bare Ru(0001) surface, band of the rock of CH3 bonded to C (2 modes per cell) at the reacting site before the step Et* → CH2=CH2* + H* (earlier: Et is adsorbed alone), cell area 1.0 nm² / PBEsol (remark: such values missed their lab check in r2SCAN+rVV10) / intensity-weighted average harmonic wavenumber 980 cm-1
OH⁻-mediated Hf–O bond cleavage in Hf(OH)3–OZr(OH)3 in water, a cluster model of doped or mixed HfO2, hydrolysis reaction, 3 additional explicit waters, etchant concentration 1 mol/L / PBE0-D3(BJ)/SMD//B3LYP-D4 (remark: this method missed its lab check; includes the metal's uptake of water; the metal may hold too few waters; forms with a further bridge, which can be much lower, were left out) / ΔGRC relative to isolated reactants (T = 25 °C) -101.3 kJ mol⁻¹ / G(TS) − ΣG(isolated reactants) for Hf–O bond cleavage at 25 °C -47.4 kJ mol⁻¹
amorphous InZnO_x (In/Zn = 1/2), In atom (neighbours O at 2.07, 2.08, 2.10 and 2.13 Å; nearest metal Zn at 3.12 Å; 2.37 Å from the defect) at an O vacancy with one H 2.4 Å away (charge 0; as H on metal; the missing O was bonded to 2 In and 1 Zn; the metals nearest to the vacant site are In at 1.8 Å, Zn at 1.8 Å, In at 2.4 Å, In at 3.1 Å and Zn at 3.7 Å) / r2SCAN (remark: a learned potential made the glass; this form is never the stable one in HSE06) / s-projected atomic spin population (PAW sphere) 0.002 electrons / on-site p spin magnetisation within the PAW radius 0.001 electrons / local d spin magnetization in the PAW sphere 0.001 electrons
4H-SiC (P63mc), interstitial Mo, 4H polytype, charge +1, spin 1/2, about C3v symmetry, nucleus: Si with 4 C at 1.88 to 1.89 Å, 3.67 Å from the atom with the most spin, mean of 3 alike / PBEsol on HSE06 geometries / Voronoi spin population of the atom 0.006 electrons